Simulation summary

We ran rev-vdW-DF2 on the net deposition reaction 5 Mo(CO)6(gas) + 3/2 Si2H6(gas) = Mo5Si3(solid) + 30 CO(gas) + 9/2 H2(gas) (remark: this method missed its lab check, putting depositions too far uphill) and found that its ΔE$_{elec}$ of reaction is 21.57 eV, its reaction free energy ΔG(T = 200 °C, p$_i$ = 1 bar for each gas) is 1.31 eV, its reaction free energy ΔG(T = 300 °C, p$_i$ = 1 bar for each gas) is -2.53 eV and its reaction free energy ΔG(T = 400 °C, p$_i$ = 1 bar for each gas) is -6.33 eV.
When the reaction 1/2 [Cu(iPr-amd)]2(g) + 1/2 AlH3(N(CH3)3)(g) → Cu(s) + 1/2 AlH2(iPr-amd)(g) + 1/2 HiPr-amd(g) + 1/2 N(CH3)3(g) (HiPr-amd: N,N'-diisopropylacetamidine, iPr-amd: N,N'-diisopropylacetamidinate) is calculated with r2SCAN+rVV10//rev-vdW-DF2 (remark: this method missed its lab check, putting depositions too far uphill), the ΔE$_{elec}$ of reaction is -1.02 eV, the reaction free energy ΔG(T = 200 °C, p$_i$ = 1 bar for each gas) is -1.48 eV, the reaction free energy ΔG(T = 300 °C, p$_i$ = 1 bar for each gas) is -1.58 eV and the reaction free energy ΔG(T = 400 °C, p$_i$ = 1 bar for each gas) is -1.68 eV.
We ran optB88-vdW//rev-vdW-DF2 on the reaction Pt(CH3)3Cp(g) + 23 O3(g) → Pt(s) + 8 CO2(g) + 23 O2(g) + 7 H2O(g) (remark: this method missed its lab check, putting depositions too far uphill) and found that its ΔE$_{elec}$ of reaction is -80.55 eV, its reaction free energy ΔG(T = 200 °C, p$_i$ = 1 bar for each gas) is -89.52 eV, its reaction free energy ΔG(T = 300 °C, p$_i$ = 1 bar for each gas) is -91.49 eV and its reaction free energy ΔG(T = 400 °C, p$_i$ = 1 bar for each gas) is -93.41 eV.
We ran r2SCAN+rVV10//rev-vdW-DF2 on the reaction Ti(N(CH3)2)4(g) + 9/4 [AlH(CH3)2]2(g) → Al3Ti(s) + 3/2 Al(CH3)3(g) + 4 CH3NCH2(g) + 2 H2(g) + 9/2 CH4(g) (remark: this method missed its lab check, putting depositions too far uphill) and found that its ΔE$_{elec}$ of reaction is 3.90 eV, its reaction free energy ΔG(T = 200 °C, p$_i$ = 1 bar for each gas) is -1.89 eV, its reaction free energy ΔG(T = 300 °C, p$_i$ = 1 bar for each gas) is -2.99 eV and its reaction free energy ΔG(T = 400 °C, p$_i$ = 1 bar for each gas) is -4.09 eV.
When the reaction TiCpCl3(g) + 7/2 SiH3N(CH3)2(g) → TiSi2(s) + 7/2 CH3NCH2(g) + 3/2 SiCl2(g) + 5/2 C2H2(g) + 7 H2(g) is calculated with rev-vdW-DF2 (remark: this method missed its lab check, putting depositions too far uphill), the ΔE$_{elec}$ of reaction is 12.94 eV, the reaction free energy ΔG(T = 200 °C, p$_i$ = 1 bar for each gas) is 5.35 eV, the reaction free energy ΔG(T = 300 °C, p$_i$ = 1 bar for each gas) is 4.01 eV and the reaction free energy ΔG(T = 400 °C, p$_i$ = 1 bar for each gas) is 2.65 eV.
When the reaction Ir(EtCp)(chd)(g) + 1/12 CH3OH(g) → Ir(s) + 13/6 chd(g) + 1/12 CO(g) (chd: 1,3-cyclohexadiene) is calculated with RPBE//rev-vdW-DF2 (remark: this method missed its lab check, putting depositions too far uphill), the ΔE$_{elec}$ of reaction is -0.02 eV, the reaction free energy ΔG(T = 200 °C, p$_i$ = 1 bar for each gas) is -1.02 eV, the reaction free energy ΔG(T = 300 °C, p$_i$ = 1 bar for each gas) is -1.22 eV and the reaction free energy ΔG(T = 400 °C, p$_i$ = 1 bar for each gas) is -1.40 eV.
When the reaction MoO2Br2(g) + 5/3 BH3(g) → Mo(s) + 2/3 BBr3(g) + BH2OH(g) + H2O(g) is calculated with r2SCAN+rVV10//rev-vdW-DF2 (remark: this method missed its lab check, putting depositions too far uphill), the ΔE$_{elec}$ of reaction is -2.34 eV, the reaction free energy ΔG(T = 200 °C, p$_i$ = 1 bar for each gas) is -2.03 eV, the reaction free energy ΔG(T = 300 °C, p$_i$ = 1 bar for each gas) is -2.02 eV and the reaction free energy ΔG(T = 400 °C, p$_i$ = 1 bar for each gas) is -2.00 eV.
We ran optB88-vdW//rev-vdW-DF2 on the reaction Cu(acac)2(g) + 4 [AlH(CH3)2]2(g) → CuAl2(s) + 2 Al(acac)(CH3)2(g) + 4 Al(CH3)3(g) + 4 H2(g) (acac: acetylacetonate) (remark: this method missed its lab check, putting depositions too far uphill) and found that its ΔE$_{elec}$ of reaction is -2.72 eV, its reaction free energy ΔG(T = 200 °C, p$_i$ = 1 bar for each gas) is -6.19 eV, its reaction free energy ΔG(T = 300 °C, p$_i$ = 1 bar for each gas) is -6.85 eV and its reaction free energy ΔG(T = 400 °C, p$_i$ = 1 bar for each gas) is -7.52 eV.